GaAl2P3 (Immm)
functional: PET-OMat-S (machine-learned potential)
volume: 16.6 Å³/atom

Pb4Sn3S7 (Imm2)
functional: HSE
volume: 25.7 Å³/atom

Mo3CrC2N2 (P-6m2)
functional: GGA-PBEsol
volume: 9.5 Å³/atom

Y4CNS2 (P2/m), under biaxial strain of -0.8% in the (001) plane
functional: GGA-PBEsol
volume: 17.5 Å³/atom